SrPbO2 (C2/c) by r2SCAN meta-GGA => bulk elastic modulus 65 GPa
PdGe2 (Pnnm) by r2SCAN meta-GGA => bulk elastic modulus 112 GPa
La$_{2}$UTc$_{2}$ (C2/c, no. 15) by r2SCAN+rVV10 => bulk elastic modulus 67 GPa
AgZnInSe$_{3}$ (C222$_{1}$, no. 20) by r2SCAN+rVV10 => bulk elastic modulus 59 GPa
YInS$_{3}$ (Pnma, no. 62) by r2SCAN meta-GGA => bulk elastic modulus 78 GPa
HfRh3B (Pm-3m) by r2SCAN meta-GGA => bulk elastic modulus 243 GPa
Tb$_{3}$Ni$_{6}$Ga$_{2}$ (Im$\bar{3}$m, no. 229) by r2SCAN meta-GGA => bulk elastic modulus 109 GPa
tristrontium tungstate (P2$_{1}$/c, no. 14) by r2SCAN meta-GGA => bulk elastic modulus 117 GPa
Mg$_{4}$GeSi (R$\bar{3}$m, no. 166) by r2SCAN+rVV10 => bulk elastic modulus 58 GPa
YGe3 (Cmcm) by r2SCAN+rVV10 => bulk elastic modulus 83 GPa
Mn$_{5}$GeSi$_{2}$ (Amm2, no. 38) by r2SCAN meta-GGA => bulk elastic modulus 142 GPa
FeNiAs4 (P21/c) by r2SCAN meta-GGA => bulk elastic modulus 121 GPa
ScHfN (P3m1, no. 156) by DFT (PBEsol) => bulk elastic modulus 133 GPa
Li4Ba3As4 (Immm) by r2SCAN+rVV10 => bulk elastic modulus 41 GPa
MnCoAl2 (I4/mmm) by r2SCAN meta-GGA => bulk elastic modulus 140 GPa
Sc$_{4}$P$_{3}$Se (Cmmm, no. 65) by r2SCAN meta-GGA => bulk elastic modulus 100 GPa